Computed values

Within r²SCAN, Co3SnTe5 (No. 10) is found to have a Te 5s electron count per atom (filled states) of 1.8, an occupied Te 5s band center relative to the Fermi level of -12.11 eV, a Te 5p electron count per atom (filled states) of 4.2 and an occupied Te 5p band center relative to the Fermi level of -3.98 eV.

Al4AuBa2Pt (No. 38) was studied in r²SCAN, where its Al 3p electron count per atom (filled states) equals 2.5 and its occupied Al 3p band center relative to the Fermi level equals -2.84 eV.

Within r²SCAN+rVV10, AgNaRbSb (No. 11) is found to have a Rb 4p electron count per atom (filled states) of 6.0, a VBM-referenced center of mass of the occupied Rb 4p partial DOS of -12.13 eV, an Ag 4d electron count per atom (filled states) of 9.9, a VBM-referenced center of mass of the occupied Ag 4d partial DOS of -4.35 eV, a Sb 5s electron count per atom (filled states) of 1.7 and a VBM-referenced center of mass of the occupied Sb 5s partial DOS of -8.49 eV.

Within r²SCAN, Ti4CuAl3 (Pmma) is found to have a Ti 3d electron count per atom (filled states) of 3.0, an occupied Ti 3d band center relative to the Fermi level of -1.63 eV, a Cu 3d electron count per atom (filled states) of 9.6, an occupied Cu 3d band center relative to the Fermi level of -3.33 eV, an Al 3p electron count per atom (filled states) of 2.5 and an occupied Al 3p band center relative to the Fermi level of -3.05 eV.